crystal & case & method & remark & lasting energy change (of the relaxed slab and whatever left it, at rest, over the untouched slab and the free projectile) [eV] \\
\hline
Cl-terminated Si(100)-(2×1) (one Cl per dimer atom) & one impact of a neutral 50 eV Ar atom, incident at 55° from the normal, on a line that passes 1.76 Å from Cl 1.9 Å above the top and 0.50 Å from Cl 1.9 Å above the top, slab at 0 K & r²SCAN+rVV10 on r²SCAN geometries & not checked against measurements; one trajectory, not a mean & 4.93 \\